First-principles data

trigonal Lu3As2S [P-3m1], on the lattice of Sc3As2S
functional: r2SCAN meta-GGA
nearest-neighbor distance averaged over all atoms: 2.688 Å
⟨d_NN⟩ (Lu site, 6-fold coordination): 2.697 Å

trigonal Al6PAs2Sb3 [P3m1], +1.5% biaxial strain in the (0001) plane, other dimensions held
functional: r2SCAN meta-GGA
nearest-neighbor distance averaged over all atoms: 2.526 Å
smallest first-neighbour distance of arsenic: 2.482 Å
maximum first-shell As–neighbour separation r_max: 2.553 Å

monoclinic SrZrP2O8 [C2/m], on the lattice of SrZrAs2O8
functional: r2SCAN meta-GGA
nearest-neighbor distance averaged over all atoms: 1.672 Å
⟨d_NN⟩ (P site, 4-fold coordination): 1.548 Å

tetragonal BaPt2As [I-42d], -3% uniaxial strain along [110], other dimensions held
functional: r2SCAN meta-GGA
nearest-neighbor distance averaged over all atoms: 2.652 Å
smallest first-neighbour distance of barium: 3.407 Å
maximum first-shell Ba–neighbour separation r_max: 3.698 Å

tetragonal Sr2PdH4 [I4/mmm], on the lattice of Ba2PdH4
functional: r2SCAN meta-GGA
nearest-neighbor distance averaged over all atoms: 2.158 Å
⟨d_NN⟩ (Sr site, 8-fold coordination): 2.736 Å

CsRbLi2Te2 [P4mm], on the lattice of CsRbLi2Se2
functional: r2SCAN meta-GGA
nearest-neighbor distance averaged over all atoms: 2.997 Å
⟨d_NN⟩ (Te site, 4-fold coordination): 2.724 Å

tetragonal InAlN2 [I-42d], -1.5% uniaxial strain along [001], other dimensions held
functional: r2SCAN meta-GGA
nearest-neighbor distance averaged over all atoms: 1.954 Å
smallest first-neighbour distance of indium: 2.156 Å
maximum first-shell In–neighbour separation r_max: 2.156 Å

Co2AgSi2 [P4/mbm], on the lattice of Co2CuSi2
functional: r2SCAN meta-GGA
nearest-neighbor distance averaged over all atoms: 2.339 Å
⟨d_NN⟩ (Ag site, 14-fold coordination): 2.695 Å